First-principles data

* orthorhombic Ca2ZnSi3 (space group Fmmm): r2SCAN, from the Fermi surface average plasma frequency 3.62 eV